Task: estimate the r2SCAN+rVV10 result for CsRbSe$_{5}$ in Cm, no. 8.
Answer: mean electron effective mass 0.61 electron masses

Q: What does r2SCAN+rVV10 give for Cs$_{5}$BrF$_{4}$ in C2/m, no. 12?
A: The mean electron effective mass is 0.43 electron masses.

Q: What does r2SCAN+rVV10 give for Nb3SeIBr3Cl3 in P3m1?
A: The mean electron effective mass is 3.60 electron masses.

Q: What does r2SCAN+rVV10 give for Na3La2ScSe6 in C2/m?
A: The mean electron effective mass is 0.71 electron masses.

Task: estimate the r2SCAN+rVV10 result for C₁₉H₁₃CoNO₅ in C2/c.
Answer: mean electron effective mass 2.40 electron masses

Task: estimate the DFT-r2SCAN result for CaBeF$_{4}$ in I4$_{1}$/a, no. 88.
Answer: mean electron effective mass 0.58 electron masses

Q: What does r2SCAN+rVV10 give for Rb$_{2}$WSe$_{4}$ in Pnma, no. 62?
A: The mean electron effective mass is 1.00 electron masses.

Q: What does DFT-r2SCAN give for K$_{3}$SnF$_{7}$ in Cm, no. 8?
A: The mean electron effective mass is 0.73 electron masses.

Q: What does r2SCAN+rVV10 give for RbBr2F in P4/mmm?
A: The mean electron effective mass is 0.43 electron masses.

Q: What does r2SCAN+rVV10 give for CaYCuTe$_{3}$ in Cmcm, no. 63?
A: The mean electron effective mass is 0.61 electron masses.

Task: estimate the DFT-r2SCAN result for Sr$_{2}$Pb$_{2}$YCu$_{3}$O$_{8}$ in Pmna, no. 53.
Answer: mean electron effective mass 0.94 electron masses

Task: estimate the DFT-r2SCAN result for LiLuIn$_{2}$F$_{6}$ in Fm$\bar{3}$m, no. 225.
Answer: mean electron effective mass 0.45 electron masses

Q: What does r2SCAN+rVV10 give for KBiCuBr$_{6}$ in C2, no. 5?
A: The mean electron effective mass is 11.00 electron masses.

Task: estimate the r2SCAN+U result for Mg2MnO4 in Cmmm.
Answer: mean electron effective mass 1.90 electron masses

Q: What does r2SCAN+rVV10 give for TlAcGeS$_{4}$ in P2$_{1}$/m, no. 11?
A: The mean electron effective mass is 0.57 electron masses.

Q: What does r2SCAN+U give for Cr2V4O13 in P21/c?
A: The mean electron effective mass is 17.00 electron masses.

Task: estimate the DFT-r2SCAN result for Tl$_{3}$CrNp$_{2}$S$_{6}$ in C2/m, no. 12.
Answer: mean electron effective mass 2.70 electron masses

Task: estimate the DFT-r2SCAN result for K$_{2}$CdGe$_{2}$O$_{6}$ in C222$_{1}$, no. 20.
Answer: mean electron effective mass 0.43 electron masses

Task: estimate the r2SCAN+rVV10 result for CsLaCdBr$_{6}$ in P$\bar{3}$1c, no. 163.
Answer: mean electron effective mass 1.20 electron masses

Task: estimate the DFT-r2SCAN result for Ba8SrB6N12 in Pm-3m.
Answer: mean electron effective mass 0.48 electron masses

Task: estimate the DFT-r2SCAN result for Hg$_{2}$ZnS$_{3}$ in Cmc2$_{1}$, no. 36.
Answer: mean electron effective mass 0.09 electron masses

Task: estimate the DFT-r2SCAN result for Cm$_{6}$TeO$_{12}$ in R$\bar{3}$, no. 148.
Answer: mean electron effective mass 0.60 electron masses

Task: estimate the DFT-r2SCAN result for CsNaSeO4 in P63.
Answer: mean electron effective mass 0.56 electron masses

Q: What does DFT-r2SCAN give for InCr3Se3 in P63/m?
A: The mean electron effective mass is 0.82 electron masses.

Task: estimate the DFT-r2SCAN result for K$_{2}$Ru(NO)(NO$_{2}$)$_{2}$Cl$_{3}$ in P2$_{1}$/m, no. 11.
Answer: mean electron effective mass 9.60 electron masses

Q: What does r2SCAN+rVV10 give for CsCuPS3 in P21/c?
A: The mean electron effective mass is 1.30 electron masses.

Q: What does r2SCAN+rVV10 give for SeS$_{2}$ in C2, no. 5?
A: The mean electron effective mass is 0.44 electron masses.

Q: What does DFT-r2SCAN give for CaMgHgF$_{6}$ in P4$_{2}$nm, no. 102?
A: The mean electron effective mass is 0.71 electron masses.

Q: What does DFT-r2SCAN give for Er$_{4}$Si$_{2}$O$_{7}$S$_{3}$ in I4$_{1}$/amd, no. 141?
A: The mean electron effective mass is 1.40 electron masses.

Q: What does DFT-r2SCAN give for KBrF$_{2}$ in R$\bar{3}$m, no. 166?
A: The mean electron effective mass is 1.20 electron masses.

Task: estimate the r2SCAN+rVV10 result for ThGeI6 in P-31m.
Answer: mean electron effective mass 1.30 electron masses

Q: What does r2SCAN+rVV10 give for Al(OH)$_{2}$I·2H$_{2}$O in C2/c, no. 15?
A: The mean electron effective mass is 0.40 electron masses.